DFT results

- tetragonal lithium metaborate (LiBO₂) in I4̄2d: r2SCAN meta-GGA oxidation limit against Li 3.67 V, reduction limit against Li 1.09 V, capacity for Li of the first step of oxidation 308 mAh/g, capacity for Li of the first step of reduction 507 mAh/g
- triclinic Li4 Nb1 O5 Rb1 in P1̄: r2SCAN meta-GGA oxidation limit against Li 2.95 V, reduction limit against Li 0.60 V, capacity for Li of the first step of oxidation 86 mAh/g, capacity for Li of the first step of reduction 62 mAh/g, width of the voltage window against Li 2.36 V
- triclinic Li4 Na1 Nb1 O5 in P1̄: r2SCAN meta-GGA (remark: the crystal is unstable) oxidation limit against Li 2.65 V, reduction limit against Li 0.63 V, width of the voltage window against Li 2.03 V
- orthorhombic Li1 O6 S1 V1 in Pna2₁: r2SCAN+U (remark: the crystal is unstable) oxidation limit against Li 3.88 V, reduction limit against Li 6.40 V
- trigonal lithium orthoniobate (Li₃NbO₄) in P3₁21: r2SCAN meta-GGA (remark: the crystal is unstable) oxidation limit against Li 3.44 V, reduction limit against Li 1.29 V, width of the voltage window against Li 2.15 V